monoclinic C8H8O (P21/c, no. 14) by r2SCAN + spin-orbit coupling -> VB spin splitting 0.00 meV, k-linear spin-splitting coefficient of the valence band 0.00 eV Å, spin splitting of the conduction band 0.00 meV, CB spin-splitting coefficient α 0.00 eV Å
La3YTe6 (P21/c) by r2SCAN + spin-orbit coupling -> VB spin splitting 0.00 meV, k-linear spin-splitting coefficient of the valence band 0.00 eV Å, spin splitting of the conduction band 0.00 meV, CB spin-splitting coefficient α 0.00 eV Å
monoclinic Rb2C6O4Br2·2H2O (P21/c, no. 14) by r2SCAN + spin-orbit coupling -> VB spin splitting 0.00 meV, k-linear spin-splitting coefficient of the valence band 0.00 eV Å, spin splitting of the conduction band 0.00 meV, CB spin-splitting coefficient α 0.00 eV Å
tetragonal AgGa5Se4S4 (P-42m, no. 111) by r2SCAN + spin-orbit coupling -> VB spin splitting 0.00 meV, spin splitting of the conduction band 0.00 meV, CB spin-splitting coefficient α 0.05 eV Å